| Compound | Space group | System | Method | Remark | Defect formation energy [eV] |
|---|---|---|---|---|---|
| zirconium aluminum carbide Zr5Al2C3 | R-3m, rhombohedral | neutral aluminum vacancy, supercell size: 30 atoms, reference: pure elements | PBE | doubtful: it includes the strain energy of another functional's geometry | 2.47 |
| CuGeLa3Se7 | P6_3, hexagonal | neutral germanium-on-selenium antisite (site 2 of 3), supercell size: 24 atoms, reference: pure elements | vdW-DF-C09 | doubtful: it includes the strain energy of another functional's geometry | 3.77 |
| Al3As2P | P3m1, trigonal | neutral aluminum vacancy (next to 4 As), supercell size: 24 atoms, reference: pure elements | LAK | doubtful: it includes the strain energy of another functional's geometry | 4.36 |
| indium gallium nitride InGa4N5 | I-4, tetragonal | neutral nitrogen vacancy (next to 4 Ga), supercell size: 30 atoms, reference: pure elements | PET-OMat-S (machine-learned potential) | - | 2.69 |
| magnesium copper oxide Mg3CuO4 | Pm-3m, cubic | neutral copper vacancy, supercell size: 32 atoms, reference: pure elements | PBEsol | - | 0.57 |
| Mo4S3Se5 | P3m1, trigonal | neutral sulfur vacancy (site 3 of 3), supercell size: 36 atoms, reference: pure elements | r²SCAN+D3(BJ) | - | 3.55 |
| MoS4Se2W2 | P3m1, trigonal | neutral selenium vacancy (site 1 of 2), supercell size: 36 atoms, reference: pure elements | LDA | doubtful: it includes the strain energy of another functional's geometry | 2.88 |
| tungsten molybdenum sulfide WMo3S8 | Pmm2, orthorhombic | neutral tungsten-on-molybdenum antisite (site 3 of 3), supercell size: 24 atoms, reference: pure elements | PBE+D3(BJ) | - | 0.16 |